| Crystal | Case | Functional | Remark | Oxygen-17 quadrupolar coupling C_Q [MHz] |
|---|---|---|---|---|
| underdense amorphous InGaZnO$_{4}$ of density 5.53 g/cm³ | O atom (bonded to 1 In and 2 Zn; 3.25 Å from the defect) at interstitial H (charge -1; as a hydroxyl; nearest metals Zn at 2.5 Å, Zn at 2.5 Å, In at 2.6 Å, Ga at 2.7 Å and Ga at 2.9 Å) | LAK on r2SCAN geometries | such values missed their lab check; a learned potential made the glass; metals trap two of the electrons, and in HSE06 such forms are almost never as stable as charge +1 | 2.90 |